## cobalt at the symmetric [-111] tilt boundary Σ7 (321) of fcc copper, with 1.05 solute atoms per square nanometre
r2SCAN meta-GGA results
remark: this method missed its lab check; the solute's site lies off the boundary plane
minimum segregation energy over all sites, relative to the most stable bulk Cu site (negative if bound): -0.02 eV